Relaxed structures from a DFT study of Mg on Zn's site at the Zn core of the 30° Shockley partial in ZnS (F-43m)

They can include metastable forms and reference structures, such as a clean host or a free molecule. Learned potentials proposed many of the starting structures, and made any amorphous part.

The defect in the dipole's cell (MgS288Zn287, charge -1, net moment 1 μB), relaxed in r2SCAN:
576
Lattice="20.4859 -18.6917 0.9476 19.2474 18.6917 -1.1336 0 0 15.2456" pbc="T T T"
Zn 12.67 9.672 -0.456
Zn 25.903 9.767 -0.524
S 25.896 12.076 -0.484
S 21.553 5.836 -0.37
Zn 17.108 6.578 -0.367
Zn 23.736 6.636 -0.434
S 17.101 8.92 -0.396
S 23.713 8.958 -0.443
Zn 19.302 9.709 -0.394
S 12.696 12.028 -0.448
S 19.316 12.044 -0.37
Zn 14.912 12.797 -0.378
Zn 21.52 12.845 -0.4
Zn 21.617 3.507 -0.295
S 21.554 15.175 -0.331
Zn 17.183 15.935 -0.288
Zn 19.605 0.387 -0.102
Zn 12.992 0.326 -0.026
Zn 17.556 -2.727 0.088
Zn 24.184 -2.731 0.098
S 15.389 -3.519 0.166
Zn 28.755 -5.845 0.32
S 28.81 -3.474 0.278
S 13.265 -6.656 0.359
Zn 11.035 -2.733 0.39
Zn 8.857 -5.839 0.557
S 35.45 -3.55 0.647
S 8.84 -3.542 0.641
Zn 31.032 -2.784 0.579
Zn 4.518 -2.706 0.747
S 37.785 -0.415 0.777
Zn 35.617 0.38 0.832
S 4.585 -0.373 0.854
S 31.207 -0.413 0.864
Zn 2.424 0.411 0.923
Zn 9.138 0.306 0.964
S 35.751 2.711 1.001
Zn 4.836 3.517 1.098
Zn 31.467 3.591 1.123
S 9.326 2.674 1.221
S 31.445 5.89 1.19
Zn 29.258 0.617 1.268
S 29.254 2.863 1.335
Zn 7.124 6.593 1.253
Zn 27.026 6.682 1.349
S 11.562 5.758 1.413
S 27.012 8.988 1.369
Zn 24.812 12.87 1.432
Zn 11.574 3.37 1.461
Zn 24.889 3.546 1.535
S 18.24 5.822 1.545
S 24.851 5.863 1.472
Zn 13.767 6.541 1.493
Zn 20.431 6.607 1.532
S 13.778 8.9 1.457
S 20.412 8.939 1.51
Zn 15.985 9.68 1.507
Zn 22.607 9.738 1.467
S 16.01 12.026 1.528
S 22.611 12.063 1.498
Zn 18.219 12.816 1.541
S 16.117 2.706 1.601
S 22.734 2.722 1.62
Zn 18.301 3.485 1.623
S 18.266 15.154 1.611
Zn 20.478 15.961 1.585
S 20.733 -0.396 1.814
S 27.317 -0.391 1.76
Zn 16.31 0.372 1.811
Zn 22.901 0.397 1.779
S 14.165 -0.415 1.883
S 23.085 -15.943 2.033
S 18.683 -3.506 2.002
S 25.362 -3.483 2.023
Zn 20.864 -2.726 1.981
Zn 18.708 -15.175 2.071
S 18.766 -12.843 2.136
S 25.376 -12.828 2.12
Zn 20.973 -12.052 2.105
S 20.99 -9.716 2.122
Zn 23.196 -8.94 2.125
S 16.556 -6.62 2.149
S 23.19 -6.597 2.086
Zn 18.743 -5.834 2.088
Zn 25.397 -5.836 2.12
Zn 14.258 -2.732 2.067
Zn 27.579 -2.748 2.097
Zn 14.407 -12.048 2.219
S 27.624 -9.737 2.191
Zn 16.583 -8.941 2.169
S 29.861 -6.628 2.243
S 14.392 -9.737 2.254
Zn 29.843 -8.993 2.287
Zn 12.158 -5.873 2.272
S 12.123 -3.586 2.259
Zn 9.971 -8.939 2.396
S 9.954 -6.636 2.446
Zn 32.083 -5.891 2.403
S 32.135 -3.533 2.489
S 5.581 -3.505 2.639
Zn 34.367 -2.773 2.56
Zn 7.796 -2.695 2.568
S 34.49 -0.425 2.726
Zn 38.883 0.393 2.691
S 1.321 -0.391 2.822
S 7.836 -0.388 2.75
Zn 5.707 0.408 2.764
Zn 32.351 0.42 2.79
Zn 34.691 3.516 2.916
S 5.932 2.747 3.004
S 32.48 2.733 3.022
Zn 8.203 3.436 3.112
Zn 30.347 6.669 3.111
S 8.222 5.807 3.166
S 28.14 5.916 3.246
Zn 28.123 3.624 3.255
Zn 10.449 6.54 3.304
S 10.46 8.91 3.258
Zn 25.904 9.763 3.284
S 25.896 12.073 3.326
S 12.764 2.665 3.409
S 26.003 2.744 3.443
S 14.91 5.8 3.41
S 21.551 5.835 3.44
Zn 17.108 6.577 3.445
Zn 23.733 6.639 3.38
S 17.102 8.919 3.415
S 23.712 8.959 3.368
Zn 12.671 9.674 3.357
Zn 19.302 9.708 3.418
S 12.697 12.03 3.368
S 19.317 12.043 3.441
Zn 14.913 12.797 3.435
Zn 21.521 12.844 3.411
S 19.436 2.716 3.541
Zn 14.953 3.45 3.487
Zn 21.611 3.507 3.516
S 21.556 15.175 3.479
Zn 17.183 15.937 3.525
Zn 26.155 0.434 3.643
S 10.931 -0.543 3.698
S 17.441 -0.401 3.73
S 24.018 -0.401 3.703
Zn 19.604 0.387 3.703
Zn 12.991 0.325 3.785
Zn 21.998 -15.167 3.943
S 22.006 -3.5 3.894
Zn 17.555 -2.728 3.899
Zn 24.202 -2.736 3.911
S 19.783 -15.963 3.972
S 22.065 -12.828 4.008
Zn 17.679 -12.056 4.048
Zn 24.282 -12.054 4.024
S 24.306 -9.707 4.035
Zn 19.882 -8.942 4.028
S 19.864 -6.61 3.996
S 26.528 -6.591 4.041
Zn 22.061 -5.836 3.985
S 15.387 -3.52 3.977
S 28.758 -3.448 4.039
S 15.478 -12.853 4.117
S 17.684 -9.728 4.07
Zn 26.523 -8.951 4.088
Zn 15.438 -5.836 4.057
Zn 28.744 -5.828 4.122
Zn 13.286 -8.961 4.169
S 13.264 -6.657 4.17
Zn 11.034 -2.734 4.201
S 11.078 -9.718 4.289
Zn 8.856 -5.841 4.368
Zn 30.997 -2.771 4.382
S 8.839 -3.544 4.453
S 35.45 -3.548 4.464
Zn 4.519 -2.706 4.558
S 37.771 -0.413 4.586
Zn 35.596 0.38 4.647
S 4.587 -0.373 4.665
S 31.184 -0.404 4.676
Zn 2.427 0.412 4.733
Zn 9.138 0.306 4.776
S 35.744 2.71 4.814
Zn 4.837 3.517 4.909
S 9.326 2.674 5.033
Zn 31.463 3.589 4.95
S 31.443 5.889 5.005
Zn 7.125 6.594 5.064
Zn 29.249 0.622 5.168
S 29.247 2.868 5.156
S 11.564 5.755 5.226
Zn 27.022 6.682 5.164
S 27.01 8.988 5.178
Zn 24.813 12.87 5.242
Zn 11.575 3.368 5.274
Zn 24.885 3.539 5.347
S 24.849 5.857 5.278
Zn 13.768 6.54 5.305
Zn 20.432 6.606 5.345
S 13.781 8.898 5.268
S 20.412 8.938 5.322
Zn 15.986 9.678 5.319
Zn 22.607 9.738 5.28
S 16.014 12.023 5.337
S 22.611 12.063 5.309
S 16.118 2.705 5.413
S 22.728 2.72 5.427
Zn 18.301 3.484 5.436
S 18.241 5.821 5.357
Zn 18.221 12.815 5.351
S 18.271 15.153 5.419
Zn 20.481 15.961 5.395
S 20.719 -0.4 5.621
S 27.299 -0.392 5.576
Zn 16.311 0.372 5.622
Zn 22.883 0.394 5.591
S 14.166 -0.415 5.694
S 23.087 -15.943 5.844
S 18.684 -3.508 5.81
S 25.354 -3.488 5.839
Zn 20.867 -2.73 5.787
Zn 18.703 -15.176 5.883
S 18.764 -12.844 5.947
S 25.377 -12.827 5.93
Zn 20.971 -12.054 5.917
S 20.988 -9.717 5.933
Zn 23.195 -8.942 5.937
S 23.187 -6.6 5.899
Zn 18.742 -5.835 5.899
Zn 25.394 -5.838 5.937
Zn 14.257 -2.732 5.878
Zn 27.566 -2.745 5.899
Zn 14.404 -12.049 6.034
S 27.625 -9.736 6.002
Zn 16.582 -8.941 5.981
S 16.555 -6.621 5.959
S 29.854 -6.616 6.044
S 14.39 -9.738 6.066
Zn 29.841 -8.983 6.095
Zn 12.157 -5.873 6.083
S 12.123 -3.586 6.07
Zn 9.97 -8.94 6.209
Zn 32.076 -5.877 6.214
S 9.953 -6.636 6.257
S 32.111 -3.52 6.293
Zn 34.348 -2.768 6.368
Zn 7.796 -2.695 6.379
S 5.581 -3.505 6.45
S 34.469 -0.422 6.538
Zn 38.884 0.393 6.494
S 1.323 -0.391 6.63
S 7.836 -0.389 6.562
Zn 5.708 0.408 6.576
Zn 32.317 0.414 6.647
Zn 34.681 3.514 6.731
S 5.932 2.747 6.815
S 32.473 2.734 6.843
Zn 8.203 3.436 6.924
Zn 30.342 6.666 6.93
S 8.222 5.807 6.978
Zn 28.119 3.619 7.089
S 28.134 5.919 7.056
Zn 10.449 6.541 7.114
S 10.459 8.911 7.064
Zn 25.902 9.765 7.093
S 25.896 12.075 7.136
S 12.765 2.665 7.221
S 25.993 2.746 7.249
S 14.911 5.799 7.222
Zn 23.735 6.635 7.19
S 17.102 8.919 7.227
S 23.713 8.957 7.178
Zn 12.671 9.674 7.165
Zn 19.303 9.708 7.23
S 12.699 12.028 7.169
Zn 14.914 12.797 7.242
Zn 21.521 12.845 7.223
Zn 14.954 3.45 7.299
Zn 21.615 3.504 7.331
S 21.552 5.833 7.251
Zn 17.109 6.577 7.257
S 19.317 12.043 7.254
S 21.556 15.175 7.291
Zn 17.185 15.936 7.33
S 19.439 2.715 7.353
S 10.932 -0.543 7.51
S 17.44 -0.402 7.542
S 23.994 -0.4 7.507
Zn 19.603 0.386 7.516
Zn 26.139 0.436 7.453
Zn 12.993 0.325 7.598
S 21.999 -3.503 7.704
Zn 17.553 -2.729 7.707
Zn 24.193 -2.733 7.725
S 19.784 -15.963 7.78
Zn 21.999 -15.167 7.753
S 22.065 -12.828 7.819
Zn 24.282 -12.055 7.835
S 24.306 -9.709 7.846
Zn 19.881 -8.944 7.84
S 19.861 -6.612 7.807
Zn 22.058 -5.838 7.798
S 15.386 -3.521 7.787
S 28.757 -3.445 7.827
S 15.477 -12.854 7.929
Zn 17.677 -12.058 7.86
S 17.682 -9.73 7.882
Zn 26.523 -8.951 7.899
S 26.529 -6.593 7.853
Zn 15.437 -5.837 7.868
Zn 28.743 -5.817 7.929
Zn 13.284 -8.962 7.982
S 13.263 -6.658 7.982
Zn 11.035 -2.734 8.012
S 11.078 -9.719 8.101
Zn 8.856 -5.839 8.179
Zn 30.991 -2.719 8.197
S 35.455 -3.551 8.26
S 8.839 -3.543 8.264
Zn 4.519 -2.707 8.37
S 37.782 -0.414 8.39
Zn 35.61 0.378 8.441
S 4.586 -0.374 8.476
S 31.121 -0.377 8.506
Zn 2.425 0.411 8.544
Zn 9.139 0.306 8.587
S 35.749 2.709 8.62
Zn 4.836 3.517 8.72
S 9.327 2.674 8.844
Zn 31.429 3.578 8.773
S 31.443 5.886 8.819
Zn 7.124 6.593 8.876
S 29.229 2.872 8.966
S 11.563 5.758 9.037
Zn 27.021 6.691 8.971
S 27.009 8.997 8.988
Zn 11.575 3.37 9.085
S 24.85 5.859 9.09
Zn 13.767 6.541 9.116
S 13.779 8.9 9.078
S 20.414 8.938 9.133
Zn 15.985 9.68 9.13
Zn 22.609 9.737 9.091
S 16.011 12.026 9.149
S 22.612 12.062 9.121
Zn 24.813 12.869 9.054
S 16.119 2.705 9.225
S 22.735 2.721 9.242
Zn 18.304 3.483 9.248
Zn 24.897 3.537 9.167
S 18.242 5.82 9.169
Zn 20.434 6.605 9.157
Zn 18.219 12.816 9.163
S 18.266 15.154 9.231
Zn 20.478 15.961 9.207
S 20.719 -0.399 9.435
S 27.22 -0.409 9.353
Zn 16.313 0.371 9.435
Zn 22.886 0.394 9.406
S 14.167 -0.414 9.507
Zn 29.256 0.63 9.521
S 18.677 -3.509 9.62
S 25.34 -3.499 9.648
Zn 20.857 -2.729 9.593
S 23.086 -15.944 9.655
Zn 18.704 -15.177 9.692
S 25.377 -12.828 9.742
Zn 20.971 -12.055 9.728
S 20.987 -9.719 9.744
Zn 23.193 -8.946 9.749
S 23.183 -6.605 9.71
Zn 18.74 -5.836 9.71
Zn 25.389 -5.843 9.747
Zn 14.259 -2.732 9.69
Zn 27.549 -2.728 9.675
S 18.764 -12.845 9.757
Zn 14.401 -12.051 9.846
S 27.625 -9.737 9.814
Zn 16.581 -8.943 9.793
S 16.553 -6.622 9.771
S 29.859 -6.622 9.845
S 14.391 -9.739 9.878
Zn 29.842 -8.986 9.902
Zn 12.158 -5.872 9.895
S 12.124 -3.585 9.882
Zn 9.97 -8.936 10.02
Zn 32.081 -5.882 10.015
S 9.954 -6.633 10.068
S 32.14 -3.532 10.075
Zn 34.367 -2.77 10.17
Zn 7.796 -2.695 10.191
S 5.581 -3.506 10.262
S 34.517 -0.43 10.337
Zn 38.882 0.391 10.306
S 1.321 -0.392 10.442
S 7.836 -0.388 10.373
Zn 5.707 0.407 10.387
Zn 32.355 0.368 10.404
Zn 34.677 3.507 10.536
S 5.932 2.747 10.627
S 32.483 2.708 10.642
Zn 8.203 3.436 10.735
Zn 30.346 6.676 10.736
S 8.222 5.807 10.789
Zn 28.149 3.665 10.886
S 28.132 5.957 10.872
Zn 10.448 6.543 10.925
S 10.457 8.914 10.876
Zn 25.904 9.765 10.908
S 25.897 12.075 10.949
S 12.765 2.666 11.033
S 14.911 5.8 11.033
Zn 23.738 6.636 11.001
S 17.102 8.92 11.038
S 23.714 8.958 10.99
Zn 12.67 9.675 10.976
Zn 19.302 9.708 11.04
S 12.695 12.03 10.981
Zn 21.52 12.844 11.034
S 26.017 2.753 11.062
Zn 14.954 3.451 11.11
Zn 21.618 3.504 11.142
S 21.555 5.834 11.064
Zn 17.109 6.578 11.068
S 19.316 12.044 11.064
Zn 14.91 12.798 11.055
S 21.554 15.175 11.102
Zn 17.182 15.936 11.145
S 19.441 2.715 11.166
S 10.932 -0.542 11.321
S 23.991 -0.399 11.331
Zn 19.607 0.386 11.331
Zn 26.138 0.424 11.26
S 17.443 -0.401 11.356
Zn 12.993 0.326 11.409
S 21.982 -3.506 11.51
Zn 17.556 -2.728 11.521
Zn 24.171 -2.733 11.523
S 19.783 -15.964 11.591
Zn 21.998 -15.168 11.564
S 22.065 -12.829 11.63
Zn 24.282 -12.055 11.647
S 19.858 -6.614 11.618
Zn 22.054 -5.84 11.607
S 15.388 -3.519 11.6
S 28.799 -3.448 11.58
S 15.479 -12.859 11.738
Zn 17.677 -12.06 11.67
S 17.682 -9.732 11.693
S 24.307 -9.709 11.658
Zn 19.879 -8.946 11.651
Zn 26.524 -8.948 11.71
S 26.532 -6.59 11.664
Zn 15.439 -5.835 11.679
Zn 28.75 -5.814 11.724
Zn 13.288 -8.958 11.792
S 13.265 -6.654 11.793
Zn 11.035 -2.733 11.824
S 11.081 -9.709 11.912
Zn 8.857 -5.839 11.991
Zn 31.033 -2.763 11.979
S 8.84 -3.542 12.076
S 35.45 -3.55 12.079
Zn 29.26 0.652 12.149
Zn 4.518 -2.707 12.181
S 37.783 -0.415 12.207
S 4.585 -0.374 12.288
S 31.28 -0.436 12.332
Zn 35.61 0.376 12.26
Zn 9.138 0.306 12.399
Zn 2.425 0.411 12.356
S 35.748 2.708 12.431
Zn 4.836 3.517 12.532
Zn 31.456 3.588 12.553
S 31.453 5.894 12.622
S 9.326 2.674 12.655
Zn 7.124 6.594 12.687
S 29.264 2.879 12.765
S 11.562 5.758 12.848
Zn 27.022 6.693 12.793
S 27.01 8.999 12.807
Zn 11.574 3.37 12.896
S 24.852 5.86 12.905
Zn 13.767 6.542 12.927
S 13.778 8.9 12.89
S 20.413 8.939 12.944
Zn 15.984 9.68 12.941
Zn 22.609 9.737 12.902
S 22.611 12.063 12.932
Zn 24.813 12.869 12.866
S 16.119 2.706 13.037
Zn 24.901 3.538 12.956
S 18.242 5.821 12.98
Zn 20.434 6.607 12.967
S 16.01 12.026 12.961
Zn 18.218 12.816 12.974
S 18.266 15.154 13.044
Zn 20.478 15.961 13.018
S 22.739 2.723 13.055
Zn 18.303 3.485 13.059
S 27.366 -0.275 13.164
Zn 16.313 0.372 13.247
Zn 22.89 0.396 13.225
S 14.167 -0.414 13.318
S 20.724 -0.398 13.253
S 18.682 -3.507 13.435
Zn 20.864 -2.728 13.41
S 23.086 -15.944 13.467
Zn 18.704 -15.178 13.503
Zn 20.97 -12.057 13.539
S 23.178 -6.609 13.52
Zn 18.742 -5.834 13.522
S 25.296 -3.5 13.45
Zn 14.259 -2.731 13.502
Mg 27.585 -2.679 13.519
S 18.764 -12.846 13.569
S 25.377 -12.828 13.554
S 20.986 -9.721 13.556
S 27.625 -9.736 13.625
Zn 16.585 -8.94 13.604
Zn 23.192 -8.948 13.559
S 16.556 -6.62 13.583
Zn 25.381 -5.841 13.552
Zn 14.409 -12.046 13.653
S 14.394 -9.735 13.688
Zn 29.84 -8.98 13.714
S 29.852 -6.613 13.66
Zn 12.159 -5.871 13.706
S 12.124 -3.584 13.693
Zn 9.971 -8.935 13.831
Zn 32.079 -5.89 13.833
S 9.954 -6.632 13.881
S 32.129 -3.539 13.906
Zn 34.359 -2.77 13.988
Zn 7.796 -2.695 14.002
S 5.581 -3.505 14.073
Zn 38.883 0.392 14.121
S 7.835 -0.388 14.185
S 34.513 -0.427 14.167
Zn 5.706 0.407 14.198
Zn 32.366 0.419 14.224
S 1.323 -0.392 14.255
Zn 34.693 3.515 14.347
S 5.931 2.747 14.438
S 32.488 2.734 14.452
Zn 8.203 3.436 14.546
Zn 30.347 6.669 14.538
S 8.221 5.808 14.601
Zn 28.14 3.618 14.663
S 28.142 5.919 14.682
Zn 10.448 6.543 14.736
S 10.457 8.914 14.687
S 12.764 2.666 14.843
S 14.91 5.801 14.844
S 26.006 2.767 14.882
Zn 14.953 3.451 14.921
Zn 26.175 0.458 15.036
S 19.441 2.716 14.977
S 10.932 -0.542 15.132
S 24.034 -0.392 15.138
S 17.442 -0.401 15.168
S 21.993 -3.499 15.333
S 19.783 -15.964 15.404
Zn 21.998 -15.168 15.376
S 22.065 -12.829 15.442
S 19.862 -6.61 15.431
Zn 22.059 -5.836 15.419
Zn 17.681 -12.056 15.482
Zn 24.282 -12.055 15.458
S 17.685 -9.728 15.505
S 24.306 -9.709 15.469
Zn 19.882 -8.942 15.462
Zn 26.522 -8.949 15.521
S 26.531 -6.59 15.472
Zn 15.439 -5.836 15.491
S 15.482 -12.853 15.55
Zn 13.287 -8.96 15.602
S 11.08 -9.716 15.723
